Q: What does r²SCAN+rVV10 give for the (001) surface of Sc6Pt5 (Immm)?
A: The work function is 3.17 eV.

Task: estimate the r²SCAN+rVV10, against HSE06's band edges result for Cr on Ge's site in Ag2ZnGeTe4 (I-4).
Answer: defect's acceptor level, above the valence-band top 0.58 eV, defect's deepest level, from the nearer band edge 0.31 eV, peak of the defect's emission 0.47 eV and defect's classical barrier to capture 0.52 eV